DFT results

- χ-WCo$_{3}$, -2% uniaxial strain along [0001]: hybrid DFT (HSE06) density of states N(E) averaged over approximately E$_{F}$ ± 0.2 eV 0.265 states/eV per atom, spin polarization near the Fermi level -13.98 %, maximum local spin moment 1.152 μB
- ordered Mg$_{0.5}$Cd$_{0.5}$S [No. 115], -1.2% biaxial strain in the (001) plane: mBEEF V/N 23.9 Å3/atom
- Pd$_{2}$AgSb [No. 225]: DFT (PBEsol) V/N 16.7 Å3/atom
- RbNaCdTe2 [I-4m2]: DFT (PBEsol) B$_{0}$ 18 GPa
- Si$_{2}$CN$_{4}$ [No. 41]: r2SCAN+D3(BJ)-ATM ε$_{s}$ 6.3
- ordered Hf$_{0.5}$Zr$_{1.5}$Zn [No. 99], on the lattice of HfZr3Cu2: DFT (r2SCAN) average nearest-neighbor distance 2.857 Å, mean Zn-site bond distance (CN = 12) 2.974 Å
- HfCuAl [No. 71]: DFT (PBEsol) V/N 16.1 Å3/atom
- Hf$_{2}$Ti$_{3}$ZrN$_{6}$ [No. 164]: DFT (PBEsol) V/N 10.5 Å3/atom
- Al$_{6}$P$_{3}$As$_{2}$Sb [No. 156]: DFT (r2SCAN) ρ 3.213 g cm⁻³, average nearest-neighbor distance 2.420 Å, lattice constant a 3.989 Å, c-axis lattice parameter 19.74 Å, mean Al-site bond distance (CN = 4) 2.453 Å
- TiMo3Se2Te6 [P3m1]: hybrid DFT (HSE06) (remark: doubtful: it includes the strain energy of another functional's geometry) formation energy from the elements -0.52 eV per atom
- TiNbRu$_{4}$Al$_{2}$ [No. 123]: PET-OMAD-S (machine-learned potential) softest optical mode frequency at q = 0 (negative if unstable) 154.4 cm-1
- MgGeN$_{2}$ [No. 160]: DFT (PBEsol) isotropic shear modulus μ (Hill approximation) 69.65 GPa, E$_{Hill}$ 178.9 GPa, single-crystal elastic constant C11 260.3 GPa, single-crystal elastic constant C12 93.20 GPa, single-crystal elastic constant C13 58.98 GPa
- VNi$_{2}$Ag [No. 123], on the lattice of VPd2Ag: DFT (PBEsol) (remark: without LO-TO splitting) maximum zone-center phonon frequency (no LO-TO splitting) 232 cm-1
- MoW3 [Immm], -2% biaxial strain in the (010) plane: PBEsol+DMFT largest screened d-shell local moment in the paramagnetic phase 0.000 μB, largest equal-time local magnetic moment of any d shell 1.709 μB, quasiparticle mass enhancement 1.025
- antiperovskite Co$_{3}$PdN: BEEF-vdW V/N 11.1 Å3/atom
- MgCd3S4 [R3m], -1.5% biaxial strain in the (10-10) plane: DFT (r2SCAN) strain energy 2.824 meV/atom, avg. in-plane stress (+ = tension) -1.222 GPa
- RbIrS$_{2}$ [No. 166]: SOGGA (remark: without LO-TO splitting) maximum zone-center phonon frequency (no LO-TO splitting) 346 cm-1
- Mg$_{6}$Ga$_{3}$Si$_{2}$Ge [No. 5]: hybrid DFT (HSE06) density of states N(E) averaged over approximately E$_{F}$ ± 0.4 eV 0.169 states/eV per atom, formation energy referenced to the Amm2 phases of Mg$_{2}$GaSi and Mg$_{2}$GaGe 0.259 meV/atom
- AgCr$_{2}$BiBr$_{8}$ [No. 97]: DFT (PBEsol) (remark: not the ground state; without LO-TO splitting) maximum zone-center phonon frequency (no LO-TO splitting) 254 cm-1
- Mg$_{2}$Zn$_{3}$SSe$_{4}$ [No. 160]: DFT (r2SCAN) lattice constant a 4.035 Å, c-axis lattice parameter 49.81 Å, ρ 4.203 g cm⁻³, average nearest-neighbor distance 2.447 Å
- ZrPtS$_{3}$Te [No. 156]: rVV10 formation energy from the elements -1.00 eV per atom
- Sr$_{2}$B$_{2}$S$_{5}$ [No. 1]: DFT (PBEsol) B$_{0}$ 25 GPa
- Sn2PtS4Se2 [C2/m], -0.5% biaxial strain in the (100) plane: r2SCAN+D3(BJ) calculated energy band gap 0.79 eV
- LiTiRhPb [F-43m]: LDA (VWN) electron effective mass m* 0.99 m0